{"formula": "Mg2Te3O", "sg": "P21", "xc": "DFT-r2SCAN", "mean radius of the first coordination shell around the tellurium site [Å]": 2.798}
{"formula": "Mg2BeTe3", "sg": "Cc", "xc": "DFT-HSE06", "mean radius of the first coordination shell around the tellurium site [Å]": 2.473}
{"formula": "ScInTe3", "sg": "P21/m", "xc": "DFT-r2SCAN", "mean radius of the first coordination shell around the tellurium site [Å]": 2.901}
{"formula": "Be2ZnCdTe4 (beryllium zinc cadmium telluride)", "sg": "No. 6", "xc": "DFT-r2SCAN", "mean radius of the first coordination shell around the tellurium site [Å]": 2.589}
{"formula": "Ba3SrGe2Te8", "sg": "No. 6", "xc": "DFT-r2SCAN", "mean radius of the first coordination shell around the tellurium site [Å]": 2.582}
{"formula": "AgBTe2", "sg": "No. 12", "xc": "DFT-r2SCAN", "mean radius of the first coordination shell around the tellurium site [Å]": 2.302}
{"formula": "Y3Ag4InTe8 (yttrium silver indium telluride)", "sg": "No. 12", "xc": "DFT-PBEsol", "mean radius of the first coordination shell around the tellurium site [Å]": 2.594}
{"formula": "NaTe (sodium telluride)", "sg": "No. 12", "xc": "DFT-HSE06", "mean radius of the first coordination shell around the tellurium site [Å]": 2.775}
{"formula": "PbCd3Te4 (lead cadmium telluride)", "sg": "No. 8", "xc": "DFT-HSE06", "mean radius of the first coordination shell around the tellurium site [Å]": 2.908}
{"formula": "LaTe2 (lanthanum telluride)", "sg": "No. 14", "xc": "DFT-r2SCAN", "mean radius of the first coordination shell around the tellurium site [Å]": 3.289}
{"formula": "BeZnCd4Te6 (beryllium zinc cadmium telluride)", "sg": "No. 8", "xc": "DFT-r2SCAN", "mean radius of the first coordination shell around the tellurium site [Å]": 2.711}